With HSE06 on r²SCAN geometries, we obtain for an O atom (bonded to 2 Ga and 1 Zn; 2.12 Å from the defect) at interstitial H (charge +1; as a hydroxyl; nearest metals Zn at 2.4 Å, Ga at 2.4 Å, Ga at 2.5 Å, Zn at 2.6 Å and Ga at 2.7 Å) in amorphous oxide of Ga and Zn in the atomic ratio 2:1 (remark: such values missed their lab check; a learned potential made the glass) a NQCC C_Q for ¹⁷O of 4.87 MHz.